{"formula": "Re", "sg": "P63/mmc", "case": "freestanding 3.11 nm thick membrane with (10-10) surface orientation, made, 26 atomic layers, both faces Re-terminated and cut 0.80 Å above the next layer", "xc": "PBEsol on rescaled r2SCAN geometries", "remark": "not checked against measurements", "excess energy over the bulk crystal (0 K) [eV/atom]": 0.193, "excess energy per nominal surface area (0 K) [J/m²]": 3.28}